crystal	space group	case	theory	remark	energy of formation [eV]
tetragonal ordered InAs0.5P0.5	P-4m2, No. 115	neutral Cu at an interstitial site, vs. pure elements, 32 atoms/cell	GGA-PBEsol	-	1.5
triclinic Sb2 Se1 Te2	P1, No. 1	neutral Se interstitial, vs. pure elements, 30 atoms/cell	GGA-PBE	-	0.8
M'-YTaO4	P2/c	neutral Li interstitial, 24-atom cell, from the pure elements	rSCAN	doubtful: it includes the strain energy of another functional's geometry	0.8
CsBrF4	Immm	neutral Cs vacancy, 24-atom cell, from the pure elements	SevenNet-l3i5 (machine-learned potential)	-	4.9
Sn3Si5	P-43m	neutral Si vacancy (next to 4 Si), 32-atom cell, Sn-rich	r2SCAN+rVV10	doubtful: it includes the strain energy of another functional's geometry	4.2
rhombohedral ordered Mg0.5Cd0.5SnO3	R3, No. 146	neutral Cu at an interstitial site, vs. pure elements, 40 atoms/cell	GGA-PBEsol	doubtful: it includes the strain energy of another functional's geometry	3.2
fluorite-type Al2Cu	-	neutral vacant Cu site, Cu-rich environment, 48 atoms per supercell	GGA-PBEsol	doubtful: it includes the strain energy of another functional's geometry	1.5
orthorhombic Hf3 Nb1 O8	Pmm2, No. 25	neutral vacant O site (site 4 of 6), vs. pure elements, 24 atoms/cell	GGA-PBEsol	-	4.7
monoclinic O7 Sc1 Si2 Y1	C2, No. 5	neutral vacant O site (site 1 of 4), vs. pure elements, 33 atoms/cell	r²SCAN	-	6.4
cubic Nd1 S1	Fm-3m, No. 225	neutral vacant S site, S-rich environment, 32 atoms per supercell	MACE-MPA-0 (machine-learned potential)	-	4.1
Li4GeO4	Cmcm	neutral O vacancy (site 2 of 2), 36-atom cell, from the pure elements	SevenNet-l3i5 (machine-learned potential)	-	4.4
Y2TaNbO8	C2	neutral Nb interstitial, 24-atom cell, from the pure elements	GGA-PBE	-	3.5